Crystal	Space group	Theory	Result
GaMgZn6	Pmm2	DFT-r2SCAN	per-atom electron population of the occupied Zn(3d) states 10; centroid of the occupied Zn 3d PDOS (EF = 0) -7.87 eV; per-atom electron population of the occupied Ga(4s) states 1.7; centroid of the occupied Ga 4s PDOS (EF = 0) -6.16 eV; per-atom electron population of the occupied Ga(4p) states 3.2; centroid of the occupied Ga 4p PDOS (EF = 0) -3.57 eV
La2AgZn4Si3	P-4m2	DFT-r2SCAN	per-atom electron population of the occupied La(5d) states 2.5; centroid of the occupied La 5d PDOS (EF = 0) -2.80 eV; per-atom electron population of the occupied La(4f) states 0.2; centroid of the occupied La 4f PDOS (EF = 0) -2.03 eV; per-atom electron population of the occupied Ag(4d) states 9.8; centroid of the occupied Ag 4d PDOS (EF = 0) -5.35 eV
RaSe2Te	Pm	r2SCAN+rVV10	per-atom electron population of the occupied Te(5s) states 1.9; centroid of the occupied Te 5s PDOS (EF = 0) -11.36 eV; per-atom electron population of the occupied Te(5p) states 3.9; centroid of the occupied Te 5p PDOS (EF = 0) -3.21 eV; per-atom electron population of the occupied Se(4p) states 4.8; centroid of the occupied Se 4p PDOS (EF = 0) -2.65 eV
Hf2Rh5As	Pbam	DFT-r2SCAN	per-atom electron population of the occupied Hf(5d) states 2.8; centroid of the occupied Hf 5d PDOS (EF = 0) -3.55 eV; per-atom electron population of the occupied Rh(4d) states 8.3; centroid of the occupied Rh 4d PDOS (EF = 0) -2.96 eV; per-atom electron population of the occupied As(4s) states 1.5; centroid of the occupied As 4s PDOS (EF = 0) -12.79 eV
Cl12Cu5Mo	C2/m	r2SCAN+U+rVV10	per-atom electron population of the occupied Cu(3d) states 9.5; centroid of the occupied Cu 3d PDOS (EF = 0) -3.86 eV; per-atom electron population of the occupied Mo(4d) states 4.5; centroid of the occupied Mo 4d PDOS (EF = 0) -3.75 eV; per-atom electron population of the occupied Cl(3p) states 5.5; centroid of the occupied Cl 3p PDOS (EF = 0) -3.56 eV
AsHgSbSn3	P21/m	r2SCAN+rVV10	per-atom electron population of the occupied Sb(5s) states 1.7; centroid of the occupied Sb 5s PDOS (EF = 0) -9.33 eV; per-atom electron population of the occupied Sb(5p) states 3.4; centroid of the occupied Sb 5p PDOS (EF = 0) -3.29 eV; per-atom electron population of the occupied As(4s) states 1.7; centroid of the occupied As 4s PDOS (EF = 0) -10.91 eV
Sr4AuBi2Sb2	C2/m	r2SCAN+rVV10	per-atom electron population of the occupied Sb(5s) states 1.8; centroid of the occupied Sb 5s PDOS (EF = 0) -9.37 eV; per-atom electron population of the occupied Sb(5p) states 4.6; centroid of the occupied Sb 5p PDOS (EF = 0) -2.22 eV
Cr2MnZnN	Amm2	DFT-r2SCAN	per-atom electron population of the occupied Cr(3d) states 5.0; centroid of the occupied Cr 3d PDOS (EF = 0) -2.54 eV; per-atom electron population of the occupied Mn(3d) states 5.5; centroid of the occupied Mn 3d PDOS (EF = 0) -3.29 eV; per-atom electron population of the occupied Zn(3d) states 9.9; centroid of the occupied Zn 3d PDOS (EF = 0) -7.58 eV
chalcopyrite N2SnZn	-	DFT-r2SCAN	per-atom electron population of the occupied N(2p) states 4.5; N 2p-band center vs. VBM (occupied states) -2.93 eV
Sc4PdZn2Al	R-3m	DFT-r2SCAN	per-atom electron population of the occupied Sc(3d) states 2.0; centroid of the occupied Sc 3d PDOS (EF = 0) -1.82 eV; per-atom electron population of the occupied Pd(4d) states 9.3; centroid of the occupied Pd 4d PDOS (EF = 0) -3.68 eV; per-atom electron population of the occupied Zn(3d) states 9.9; centroid of the occupied Zn 3d PDOS (EF = 0) -7.36 eV
C12H8IN3	P-1	r2SCAN+rVV10	per-atom electron population of the occupied C(2p) states 2.8; C 2p-band center vs. VBM (occupied states) -4.87 eV; per-atom electron population of the occupied H(1s) states 0.7; H 1s-band center vs. VBM (occupied states) -5.94 eV; per-atom electron population of the occupied N(2p) states 3.2; N 2p-band center vs. VBM (occupied states) -3.99 eV
La2Ir3AuAs4	P-4m2	DFT-r2SCAN	per-atom electron population of the occupied Au(5d) states 9.4; centroid of the occupied Au 5d PDOS (EF = 0) -5.34 eV; per-atom electron population of the occupied As(4s) states 1.6; centroid of the occupied As 4s PDOS (EF = 0) -12.06 eV; per-atom electron population of the occupied As(4p) states 3.5; centroid of the occupied As 4p PDOS (EF = 0) -4.56 eV